Simulation summary

DFT (PBEsol) predicts that the (10-10) surface of Pd2Bi (P-62m) (13.3 Å film) has a work function of 4.4 eV.

HISS+SOC predicts that a (110) film of Sc2PtPd (about 9 Å thick, with Li for the outermost Pd) has a work function of 3.7 eV.

hybrid DFT (HSE06) predicts that the (110) surface of Pd3CuIn2 (P4/mmm) (4.6 Å film) (remark: doubtful) has a work function of 4.5 eV.

rVV10 predicts that a 2D slab of zirconium vanadium telluride (ZrV2Te6) (#12) (2-layer stack) has a work function of 5.1 eV.